First-principles data

r2SCAN+rVV10 run on a Si dangling bond (backed by three C) near the interface of SiO2 on 4H-SiC(11-20), 0.8 Å into the 4H-SiC from interface 1, total charge 0, reaction: Si-H + HF → Si-F + H2 (remark: one path at one site in one model; not checked against measurements) finished: energy of the initial state relative to the neutral passivated site alone and HF in the gas = -0.41 eV, energy of the transition state relative to the neutral passivated site alone and HF in the gas = 1.54 eV, energy of the final state relative to the neutral passivated site alone and HF in the gas = 0.13 eV, reaction energy from separated reactants to separated products = -1.30 eV